## cesium thallium bromide (CsTlBr4) (P212121)
r2SCAN+rVV10 shifted to the HSE06 gap results
onset of direct absorption at 1 per μm: 2.90 eV
calculated onset above band gap: 0.02 eV
onset of direct absorption at 10 per μm: 3.24 eV
direct absorption at 589 nm: 0.00 per μm
efficiency of an ideal solar cell 0.5 μm thick by direct absorption: 5.7 %

## copper vanadium oxide (Cu2V2O7) (C2/c)
r2SCAN shifted to the HSE06 gap results
onset of direct absorption at 1 per μm: 3.07 eV
calculated onset above band gap: 0.31 eV
onset of direct absorption at 10 per μm: 3.19 eV
direct absorption at 589 nm: 0.00 per μm
efficiency of an ideal solar cell 0.5 μm thick by direct absorption: 3.3 %

## potassium dawsonite (KAl(CO3)(OH)2)
r2SCAN shifted to the HSE06 gap results
onset of direct absorption at 1 per μm: 7.89 eV
calculated onset above band gap: 0.67 eV
onset of direct absorption at 10 per μm: 8.01 eV
direct absorption at 589 nm: 0.00 per μm
efficiency of an ideal solar cell 0.5 μm thick by direct absorption: 0.0 %

## CsRbSeF6 (P3m1)
r2SCAN shifted to the HSE06 gap results
onset of direct absorption at 1 per μm: 6.06 eV
calculated onset above band gap: 0.42 eV
onset of direct absorption at 10 per μm: 6.06 eV
direct absorption at 589 nm: 0.00 per μm
efficiency of an ideal solar cell 0.5 μm thick by direct absorption: 0.0 %

## rubidium lanthanum gallium oxide (Rb2LaGaO4) (I-4)
r2SCAN shifted to the HSE06 gap results
onset of direct absorption at 1 per μm: 5.03 eV
calculated onset above band gap: 0.53 eV
onset of direct absorption at 10 per μm: 5.70 eV
direct absorption at 589 nm: 0.00 per μm
efficiency of an ideal solar cell 0.5 μm thick by direct absorption: 0.0 %

## cesium lanthanum magnesium iodide (CsLaMgI6) (P312)
r2SCAN+rVV10 shifted to the HSE06 gap results
onset of direct absorption at 1 per μm: 4.21 eV
calculated onset above band gap: 0.02 eV
onset of direct absorption at 10 per μm: 4.35 eV
direct absorption at 589 nm: 0.00 per μm
efficiency of an ideal solar cell 0.5 μm thick by direct absorption: 0.0 %

## sodium zinc chloride (Na2ZnCl4) (Pnma)
r2SCAN shifted to the HSE06 gap results
onset of direct absorption at 1 per μm: 6.17 eV
calculated onset above band gap: 0.03 eV
onset of direct absorption at 10 per μm: 6.70 eV
direct absorption at 589 nm: 0.00 per μm
efficiency of an ideal solar cell 0.5 μm thick by direct absorption: 0.0 %

## NaSbBr4 (C2/c)
r2SCAN+rVV10 shifted to the HSE06 gap results
onset of direct absorption at 1 per μm: 3.43 eV
calculated onset above band gap: 0.01 eV
onset of direct absorption at 10 per μm: 3.72 eV
direct absorption at 589 nm: 0.00 per μm
efficiency of an ideal solar cell 0.5 μm thick by direct absorption: 1.5 %

## C9H14Br4 (P-1)
r2SCAN+rVV10 shifted to the HSE06 gap results
onset of direct absorption at 1 per μm: 4.92 eV
calculated onset above band gap: 0.12 eV
onset of direct absorption at 10 per μm: 6.16 eV
direct absorption at 589 nm: 0.00 per μm
efficiency of an ideal solar cell 0.5 μm thick by direct absorption: 0.0 %

## N2O4 (P21/c)
r2SCAN+rVV10 shifted to the HSE06 gap results
onset of direct absorption at 1 per μm: 4.49 eV
calculated onset above band gap: 0.28 eV
onset of direct absorption at 10 per μm: 5.07 eV
direct absorption at 589 nm: 0.00 per μm
efficiency of an ideal solar cell 0.5 μm thick by direct absorption: 0.0 %

## C12H8CoN8 (P-1)
r2SCAN+rVV10 shifted to the HSE06 gap results
onset of direct absorption at 1 per μm: 2.87 eV
calculated onset above band gap: 0.05 eV
onset of direct absorption at 10 per μm: 4.25 eV
direct absorption at 589 nm: 0.00 per μm
efficiency of an ideal solar cell 0.5 μm thick by direct absorption: 5.4 %

## CaAl2SiO6 (P1)
r2SCAN shifted to the HSE06 gap results
onset of direct absorption at 1 per μm: 6.94 eV
calculated onset above band gap: 0.32 eV
onset of direct absorption at 10 per μm: 7.91 eV
direct absorption at 589 nm: 0.00 per μm
efficiency of an ideal solar cell 0.5 μm thick by direct absorption: 0.0 %